Crystal  Symmetry  Case  Functional  Calculated minimum direct energy gap [eV]
orthorhombic Zn4CdSeTe4  Imm2  (100) surface, 6.4 Å film  HSEsol  2.506